Relaxed structures from a DFT study of Au on Al's site at the Al core of the 90° Shockley partial in AlSb (F-43m)

They can include metastable forms and reference structures, such as a clean host or a free molecule. Learned potentials proposed many of the starting structures, and made any amorphous part.

The defect in the dipole's cell (Al287AuSb288, charge -2), relaxed in r2SCAN:
576
Lattice="21.3824 -21.4636 0.0156 23.9224 21.4636 -0.0279 0 0 17.4789" pbc="T T T"
Sb 22.255 -18.345 0.034
Al 24.752 -17.443 0.036
Sb 17.068 -14.757 0.028
Sb 24.632 -14.768 0.022
Al 19.595 -13.862 0.029
Al 27.117 -13.831 0.012
Sb 11.956 -11.19 0.031
Sb 19.562 -11.18 0.02
Sb 27.072 -11.173 0.005
Al 14.494 -10.274 0.008
Al 22.087 -10.286 0.014
Sb 22.12 -7.607 0.01
Al 32.082 -6.828 0.017
Al 17.093 -6.703 0.005
Al 24.643 -6.702 0.005
Al 9.397 -6.649 0.027
Sb 32.118 -4.198 0.014
Sb 39.431 -4.054 0.042
Sb 9.334 -3.957 0.033
Sb 24.769 -4.025 0.002
Al 4.19 -3.123 0.03
Al 19.779 -3.133 0.001
Sb 34.192 -0.657 0.007
Sb 41.564 -0.458 0.024
Al 1.261 0.449 0.046
Sb 8.332 3.139 0.01
Sb 23.007 3.119 -0.011
Sb 38.577 3.076 0.029
Al 25.554 4.028 -0.006
Al 41.093 4.021 0.015
Sb 33.328 6.61 0.022
Sb 18.158 6.69 -0.013
Sb 25.683 6.708 -0.003
Al 20.664 7.596 -0.012
Al 28.226 7.593 0.004
Al 35.868 7.558 0.014
Sb 20.71 10.272 -0.002
Sb 28.271 10.281 0.003
Al 15.717 11.151 0.013
Al 23.217 11.18 -0.007
Al 30.808 11.178 0.016
Sb 15.681 13.807 0.047
Sb 23.186 13.858 -0.005
Sb 30.793 13.872 0.006
Al 18.158 14.744 0.008
Al 25.699 14.756 -0.003
Sb 25.596 17.434 -0.006
Al 20.519 18.337 0.005
Al 34.577 -3.256 0.086
Sb 3.82 -0.454 0.117
Al 38.988 0.39 0.134
Al 8.862 0.482 0.127
Al 33.311 3.887 0.053
Au 15.064 0.664 0.285
Al 12.938 0.787 1.617
Al 13.251 -6.639 2.139
Sb 13.305 -3.943 2.054
Al 18.854 0.424 2.142
Al 26.417 0.462 2.135
Sb 19.215 3.094 2.149
Sb 11.928 3.232 2.113
Al 9.478 7.648 2.128
Sb 18.49 -18.332 2.214
Al 20.998 -17.432 2.217
Sb 20.875 -14.757 2.208
Sb 28.371 -14.718 2.181
Al 15.752 -13.899 2.212
Al 23.385 -13.863 2.205
Sb 15.749 -11.195 2.201
Sb 23.34 -11.187 2.197
Sb 30.831 -11.167 2.167
Al 10.688 -10.253 2.219
Al 18.289 -10.291 2.206
Al 25.847 -10.28 2.195
Al 33.353 -10.342 2.18
Sb 33.341 -7.704 2.181
Sb 18.329 -7.602 2.209
Sb 25.87 -7.609 2.189
Sb 10.699 -7.54 2.213
Al 35.812 -6.758 2.243
Al 20.871 -6.71 2.197
Al 28.381 -6.721 2.179
Sb 5.518 -3.991 2.22
Sb 21 -4.03 2.199
Sb 28.478 -4.049 2.175
Al 15.935 -3.178 2.18
Al 30.99 -3.169 2.174
Al 23.542 -3.118 2.184
Al 38.218 -3.053 2.219
Sb 31.327 -0.502 2.162
Sb 37.571 -0.474 2.212
Sb 23.859 -0.449 2.181
Al 42.819 0.461 2.178
Sb 4.622 3.113 2.202
Sb 26.82 3.125 2.172
Al 37.197 3.876 2.212
Al 21.745 4.007 2.161
Al 29.414 3.983 2.172
Al 7.077 4.086 2.165
Al 14.367 4.211 2.163
Sb 37.137 6.602 2.193
Sb 21.899 6.688 2.171
Sb 29.499 6.677 2.182
Sb 14.445 6.843 2.192
Al 32.063 7.535 2.213
Al 16.965 7.623 2.176
Al 24.421 7.603 2.176
Sb 32.088 10.25 2.198
Sb 16.974 10.279 2.189
Sb 24.476 10.285 2.18
Al 19.468 11.18 2.18
Al 27.001 11.189 2.183
Sb 19.425 13.847 2.181
Sb 26.985 13.874 2.184
Al 21.919 14.751 2.179
Al 29.513 14.787 2.191
Sb 21.805 17.42 2.174
Al 24.295 18.327 2.175
Sb 23.963 20.999 2.186
Sb 35.784 -4.101 2.294
Al 8.049 -3.033 2.252
Sb 16.322 -0.555 2.278
Al 5.155 0.462 2.267
Sb 34.57 2.975 2.269
Sb 7.778 -0.352 2.422
Al 33.95 0.333 2.425
Sb 12.767 -0.416 4.052
Al 39.067 0.412 4.196
Sb 32.092 -4.249 4.337
Al 12.159 -3.026 4.29
Sb 27.566 -0.457 4.343
Al 30.082 0.438 4.276
Sb 15.538 3.107 4.301
Sb 22.996 3.12 4.346
Al 25.549 4.028 4.346
Al 10.723 4.151 4.322
Sb 10.717 6.802 4.309
Sb 22.262 -18.341 4.401
Al 24.76 -17.439 4.403
Sb 17.078 -14.758 4.39
Sb 24.634 -14.767 4.389
Al 19.603 -13.865 4.391
Al 27.13 -13.862 4.382
Sb 11.955 -11.201 4.398
Sb 19.568 -11.187 4.385
Sb 27.078 -11.197 4.375
Al 14.484 -10.252 4.38
Al 22.091 -10.291 4.381
Al 29.58 -10.316 4.357
Sb 29.573 -7.666 4.361
Sb 22.127 -7.614 4.375
Sb 14.504 -7.544 4.36
Al 32.093 -6.876 4.36
Al 17.071 -6.694 4.402
Al 24.644 -6.703 4.371
Al 9.451 -6.557 4.403
Sb 39.472 -4.06 4.363
Sb 17.163 -4.013 4.417
Sb 24.768 -4.03 4.365
Sb 9.481 -3.822 4.414
Al 4.161 -3.132 4.393
Al 19.738 -3.121 4.376
Al 27.291 -3.128 4.356
Sb 3.816 -0.458 4.389
Sb 41.628 -0.454 4.36
Sb 20.027 -0.446 4.391
Al 1.28 0.455 4.376
Al 22.609 0.455 4.364
Sb 30.662 3.076 4.381
Sb 38.596 3.083 4.376
Sb 8.238 3.264 4.388
Al 33.311 3.876 4.45
Al 18.039 4.004 4.353
Al 41.108 4.025 4.365
Sb 33.325 6.6 4.419
Sb 18.162 6.681 4.359
Sb 25.686 6.711 4.357
Al 35.87 7.546 4.378
Al 20.667 7.586 4.359
Al 28.23 7.605 4.358
Al 13.211 7.675 4.376
Sb 13.209 10.315 4.373
Sb 20.707 10.261 4.359
Sb 28.285 10.298 4.364
Al 15.725 11.152 4.372
Al 23.213 11.172 4.365
Al 30.825 11.21 4.371
Sb 15.7 13.804 4.384
Sb 23.179 13.848 4.363
Sb 30.837 13.919 4.37
Al 18.178 14.74 4.366
Al 25.689 14.747 4.366
Sb 25.576 17.423 4.362
Al 20.555 18.337 4.36
Al 34.527 -3.302 4.513
Al 15.257 0.419 4.492
Al 8.823 0.676 4.739
Sb 34.083 -0.68 5.002
Al 11.162 0.678 5.848
Sb 31.43 -0.649 6.292
Sb 30.83 -11.164 6.545
Al 28.381 -6.74 6.547
Sb 28.461 -4.076 6.543
Sb 21.014 -4.03 6.545
Al 30.982 -3.271 6.51
Al 38.247 -3.163 6.549
Al 23.554 -3.116 6.548
Sb 38.016 -0.479 6.462
Sb 23.874 -0.447 6.533
Al 26.409 0.48 6.529
Al 42.856 0.466 6.533
Sb 19.257 3.107 6.544
Sb 26.799 3.141 6.539
Sb 11.914 3.185 6.466
Al 14.41 4.049 6.504
Al 21.781 4.014 6.541
Al 29.376 4.021 6.533
Sb 14.437 6.717 6.527
Sb 21.912 6.695 6.545
Al 9.477 7.644 6.509
Al 16.941 7.595 6.541
Al 24.432 7.598 6.546
Sb 24.475 10.278 6.549
Al 19.466 11.156 6.543
Sb 19.435 13.821 6.536
Sb 21.819 17.422 6.544
Sb 18.478 -18.334 6.585
Al 20.992 -17.439 6.588
Sb 20.871 -14.762 6.58
Sb 28.363 -14.712 6.586
Al 15.799 -13.856 6.574
Al 23.383 -13.868 6.576
Sb 15.771 -11.166 6.561
Sb 23.338 -11.192 6.568
Al 18.311 -10.289 6.572
Al 25.845 -10.285 6.557
Al 33.34 -10.304 6.57
Al 10.693 -10.25 6.579
Sb 33.338 -7.658 6.571
Sb 18.352 -7.611 6.569
Sb 25.868 -7.616 6.556
Sb 10.705 -7.535 6.583
Al 35.85 -6.827 6.6
Al 20.885 -6.707 6.558
Al 13.256 -6.614 6.562
Sb 35.827 -4.182 6.64
Sb 5.471 -4.036 6.572
Sb 13.311 -3.904 6.562
Al 7.982 -3.072 6.58
Al 15.924 -3.052 6.615
Al 4.9 0.445 6.635
Al 18.817 0.447 6.621
Sb 4.6 3.122 6.583
Al 37.3 3.996 6.57
Al 7.064 4.091 6.597
Sb 29.485 6.706 6.55
Sb 37.195 6.687 6.563
Al 32.044 7.575 6.57
Sb 16.964 10.258 6.552
Sb 32.082 10.279 6.561
Al 26.999 11.171 6.552
Sb 26.967 13.851 6.551
Al 21.925 14.748 6.55
Al 29.491 14.751 6.551
Al 24.31 18.334 6.553
Sb 24.024 21.015 6.561
Sb 7.385 -0.451 6.689
Sb 34.757 3.063 6.653
Sb 16.222 -0.38 6.82
Al 35.548 0.475 6.897
Sb 11.153 -0.433 8.341
Al 11.798 -3.035 8.648
Sb 27.742 -0.444 8.64
Al 30.345 0.448 8.583
Sb 27.091 -11.148 8.747
Al 14.497 -10.272 8.748
Al 29.599 -10.263 8.725
Sb 14.541 -7.577 8.723
Sb 22.13 -7.604 8.746
Sb 29.622 -7.599 8.734
Al 24.652 -6.695 8.741
Al 32.136 -6.732 8.746
Sb 32.199 -4.062 8.74
Sb 39.488 -4.116 8.716
Sb 17.229 -4.026 8.744
Sb 24.784 -4.015 8.732
Al 19.793 -3.129 8.74
Al 27.314 -3.107 8.723
Sb 20.174 -0.468 8.722
Sb 41.69 -0.464 8.733
Al 39.168 0.43 8.656
Al 22.698 0.46 8.727
Sb 8.307 3.118 8.743
Sb 23.022 3.128 8.73
Sb 30.693 3.11 8.692
Sb 15.634 3.268 8.723
Al 25.565 4.033 8.734
Al 10.744 4.117 8.657
Al 18.125 4.091 8.732
Sb 18.199 6.747 8.73
Sb 25.685 6.711 8.737
Sb 10.711 6.77 8.686
Al 13.219 7.615 8.71
Al 20.7 7.627 8.732
Al 28.226 7.591 8.745
Al 35.873 7.568 8.743
Sb 13.214 10.265 8.716
Sb 20.722 10.294 8.736
Sb 28.264 10.275 8.744
Al 15.723 11.125 8.743
Al 23.229 11.189 8.736
Sb 23.189 13.862 8.739
Sb 30.772 13.855 8.744
Al 18.19 14.688 8.723
Al 25.701 14.756 8.741
Sb 25.592 17.431 8.742
Al 20.562 18.317 8.732
Sb 22.253 -18.343 8.779
Al 24.746 -17.436 8.778
Sb 17.075 -14.754 8.767
Sb 24.637 -14.758 8.764
Al 19.605 -13.864 8.768
Al 27.121 -13.813 8.756
Sb 11.958 -11.183 8.769
Sb 19.57 -11.184 8.762
Al 22.093 -10.284 8.753
Al 9.372 -6.674 8.77
Al 17.096 -6.702 8.751
Sb 9.282 -3.994 8.777
Al 4.183 -3.128 8.777
Al 8.664 0.427 8.84
Al 1.273 0.452 8.815
Sb 38.596 3.079 8.763
Al 33.312 3.94 8.775
Al 41.118 4.028 8.752
Sb 33.325 6.647 8.751
Al 30.799 11.168 8.751
Sb 15.702 13.777 8.771
Al 34.733 -3.282 8.879
Sb 3.817 -0.459 8.879
Al 15.094 0.683 9.081
Sb 35.285 -0.671 9.34
Al 12.739 0.672 10.174
Sb 37.871 -0.656 10.716
Sb 13.332 -3.893 10.775
Sb 31.322 -0.483 10.847
Sb 11.939 3.182 10.813
Sb 28.364 -14.726 10.921
Al 15.755 -13.897 10.95
Al 23.389 -13.858 10.948
Sb 15.752 -11.192 10.941
Sb 23.347 -11.182 10.937
Sb 30.822 -11.161 10.904
Al 18.294 -10.292 10.944
Al 25.853 -10.269 10.935
Al 33.339 -10.331 10.904
Sb 33.33 -7.69 10.914
Sb 18.339 -7.604 10.946
Sb 25.882 -7.596 10.926
Sb 10.713 -7.523 10.949
Al 20.881 -6.708 10.932
Al 28.395 -6.702 10.917
Al 13.266 -6.599 10.871
Sb 21.023 -4.029 10.931
Sb 28.499 -4.028 10.912
Al 38.269 -3.295 10.923
Al 31.018 -3.158 10.926
Al 15.98 -3.067 10.906
Al 23.566 -3.111 10.919
Sb 23.943 -0.445 10.899
Al 19.05 0.447 10.935
Al 26.513 0.459 10.865
Al 42.82 0.469 10.944
Sb 4.608 3.11 10.944
Sb 19.293 3.124 10.918
Sb 26.838 3.128 10.909
Al 37.183 3.885 10.934
Al 21.803 4.034 10.921
Al 29.428 3.979 10.922
Al 7.063 4.074 10.897
Al 14.385 4.159 10.88
Sb 37.135 6.61 10.926
Sb 21.922 6.712 10.921
Sb 29.507 6.676 10.922
Sb 14.452 6.801 10.914
Al 16.965 7.617 10.919
Al 24.44 7.614 10.924
Al 9.466 7.654 10.861
Sb 16.975 10.271 10.93
Sb 24.481 10.294 10.926
Sb 32.091 10.269 10.935
Al 19.47 11.174 10.925
Al 27.006 11.189 10.929
Sb 19.428 13.841 10.93
Sb 26.982 13.872 10.931
Al 21.923 14.747 10.926
Al 29.509 14.779 10.936
Sb 21.807 17.418 10.926
Al 24.298 18.328 10.927
Sb 18.495 -18.328 10.961
Al 21.007 -17.43 10.967
Sb 20.879 -14.756 10.953
Al 10.696 -10.238 10.957
Al 35.839 -6.872 10.996
Sb 5.504 -4.001 10.968
Al 8.03 -3.047 11.005
Sb 16.561 -0.447 10.989
Al 5.128 0.457 11.039
Sb 34.532 3.048 11.006
Al 32.062 7.559 10.952
Sb 23.967 21.003 10.959
Sb 35.816 -4.235 11.079
Sb 7.729 -0.373 11.199
Al 33.81 0.451 11.216
Sb 12.821 -0.406 12.693
Al 12.184 -2.998 13.023
Sb 15.551 3.115 13.036
Al 10.712 4.144 12.999
Sb 10.714 6.796 13.028
Sb 17.066 -14.767 13.131
Sb 24.636 -14.766 13.134
Al 19.596 -13.871 13.132
Al 27.132 -13.861 13.122
Sb 11.962 -11.188 13.135
Sb 19.567 -11.19 13.125
Sb 27.079 -11.193 13.115
Al 22.09 -10.29 13.12
Al 29.58 -10.307 13.098
Al 14.489 -10.235 13.115
Sb 29.574 -7.653 13.103
Sb 22.131 -7.612 13.114
Sb 14.513 -7.524 13.089
Al 32.092 -6.851 13.101
Al 17.078 -6.667 13.123
Al 24.649 -6.697 13.109
Al 9.461 -6.548 13.141
Sb 32.106 -4.217 13.095
Sb 17.183 -3.983 13.127
Sb 24.782 -4.022 13.104
Sb 9.502 -3.816 13.147
Al 4.163 -3.131 13.145
Al 19.769 -3.113 13.107
Al 27.307 -3.113 13.101
Sb 20.184 -0.456 13.148
Sb 41.501 -0.459 13.057
Sb 27.641 -0.448 13.097
Al 30.2 0.404 13.096
Al 38.902 0.436 13.054
Al 22.725 0.455 13.108
Sb 23.032 3.127 13.105
Sb 30.675 3.073 13.131
Sb 38.557 3.104 13.11
Sb 8.239 3.24 13.11
Al 18.05 4.014 13.095
Al 25.578 4.029 13.099
Al 41.099 4.014 13.105
Sb 18.168 6.69 13.103
Sb 25.702 6.713 13.102
Al 20.671 7.597 13.105
Al 28.245 7.603 13.105
Al 35.873 7.56 13.119
Al 13.202 7.683 13.073
Sb 13.201 10.32 13.089
Sb 20.706 10.273 13.112
Sb 28.294 10.297 13.107
Al 15.728 11.121 13.122
Al 23.214 11.178 13.111
Al 30.832 11.215 13.117
Sb 23.177 13.855 13.115
Sb 30.847 13.924 13.112
Al 18.178 14.714 13.124
Al 25.689 14.752 13.113
Sb 25.575 17.428 13.115
Al 20.54 18.336 13.104
Sb 22.268 -18.342 13.153
Al 24.766 -17.439 13.151
Sb 39.468 -4.084 13.158
Al 34.557 -3.285 13.234
Sb 3.827 -0.456 13.184
Al 15.329 0.419 13.17
Al 1.277 0.453 13.159
Al 33.293 3.936 13.205
Sb 33.321 6.643 13.16
Sb 15.708 13.764 13.158
Al 8.881 0.661 13.47
Sb 34.134 -0.671 13.584
Al 11.258 0.683 14.532
Sb 31.485 -0.643 15.196
Sb 11.892 3.217 15.16
Al 14.362 4.121 15.173
Sb 14.423 6.774 15.237
Al 9.485 7.633 15.238
Sb 18.46 -18.339 15.326
Al 20.981 -17.445 15.329
Sb 20.862 -14.766 15.322
Sb 28.371 -14.718 15.322
Al 23.376 -13.872 15.317
Al 15.797 -13.849 15.316
Sb 15.77 -11.159 15.296
Sb 23.332 -11.194 15.308
Sb 30.828 -11.176 15.279
Al 18.309 -10.279 15.307
Al 25.84 -10.286 15.296
Al 33.337 -10.316 15.297
Al 10.699 -10.242 15.322
Sb 33.32 -7.675 15.306
Sb 18.348 -7.6 15.295
Sb 25.861 -7.616 15.296
Sb 10.72 -7.525 15.32
Al 35.827 -6.829 15.345
Al 20.886 -6.706 15.297
Al 28.373 -6.734 15.29
Al 13.27 -6.594 15.295
Sb 28.458 -4.068 15.291
Sb 5.496 -4.023 15.314
Sb 21.017 -4.03 15.289
Sb 13.352 -3.885 15.286
Al 30.983 -3.262 15.289
Al 38.193 -3.171 15.329
Al 8.016 -3.066 15.319
Al 23.56 -3.118 15.29
Al 15.967 -3.006 15.329
Sb 23.91 -0.453 15.301
Sb 37.926 -0.493 15.319
Al 18.858 0.429 15.302
Al 42.73 0.448 15.286
Al 26.442 0.469 15.286
Sb 4.624 3.121 15.326
Sb 19.242 3.098 15.287
Sb 26.816 3.134 15.292
Al 21.767 4.013 15.284
Al 29.394 4.008 15.297
Al 37.276 4.01 15.33
Al 7.088 4.086 15.326
Sb 21.91 6.693 15.287
Sb 29.495 6.697 15.298
Sb 37.194 6.698 15.304
Al 16.939 7.601 15.284
Al 24.433 7.597 15.286
Al 32.05 7.578 15.332
Sb 16.965 10.26 15.31
Sb 24.478 10.278 15.29
Sb 32.089 10.284 15.309
Al 19.46 11.17 15.297
Al 27.004 11.175 15.291
Sb 19.422 13.839 15.312
Sb 26.978 13.857 15.291
Al 21.912 14.76 15.296
Al 29.504 14.761 15.292
Sb 21.796 17.437 15.299
Al 24.29 18.341 15.298
Sb 23.937 21.015 15.298
Sb 35.779 -4.19 15.391
Al 4.988 0.452 15.401
Sb 34.741 3.09 15.364
Sb 7.507 -0.432 15.487
Sb 16.286 -0.354 15.506
Al 35.459 0.49 15.519
Sb 11.459 -0.341 17.104
Al 11.871 -3.004 17.385
Sb 27.684 -0.448 17.441
Al 30.286 0.402 17.384
Sb 15.429 3.293 17.418
Al 17.987 4.014 17.447
Al 10.768 4.13 17.386
Sb 10.724 6.779 17.424
Al 13.226 7.633 17.446
Al 29.58 -10.307 17.465
Sb 29.573 -7.656 17.474
Sb 14.537 -7.58 17.459
Sb 17.218 -4.03 17.474
Al 27.294 -3.108 17.473
Sb 20.123 -0.47 17.466
Al 22.658 0.452 17.468
Sb 30.687 3.074 17.457
Sb 13.213 10.279 17.454
